Computed values

Task: estimate the HSE06@PBE result for hexagonal BaCl₂ (-1.5% [11-20] uniaxial strain, lateral dimensions fixed).
Answer: theoretical smallest direct gap 5.835 eV

Task: estimate the AM05 result for NaCl-type LaO.
Answer: bulk modulus 137 GPa

Q: What does PET-OMat-S (machine-learned potential) give for LiCo₂S₂O₂ (Cm, No. 8) (+2.4% (001) biaxial strain)?
A: The volume is 12.7 Å³ per atom.

Task: estimate the GGA-PBEsol result for InAuO (Cmme, No. 67).
Answer: density of states within about 0.2 eV of the Fermi level 0.094 states/eV per atom